First-principles data

With HSE06, we obtain for Mg<sub>4</sub>AgAl (I422, tetragonal) a density of states within about 0.2 eV of the Fermi level of 0.379 states/eV per atom.